Computed values

We ran r2SCAN meta-GGA on tetragonal CuGaSiTe₄ in I-4, tetragonal and found that its cell volume per atom is 29.6 A^3/atom.
When orthorhombic PbVS₃ in Cmc2₁, orthorhombic is calculated with SevenNet-0 (machine-learned potential), the cell volume per atom is 23.8 A^3/atom.
When tetragonal Ni₄InSn₂Sb in I4/mmm, tetragonal is calculated with HISS, the cell volume per atom is 17.4 A^3/atom.
When monoclinic Pb₃Sn₂CdTe₆ in C2/m, monoclinic (at a pressure of 1.5 GPa) is calculated with SOGGA11, the cell volume per atom is 30.6 A^3/atom.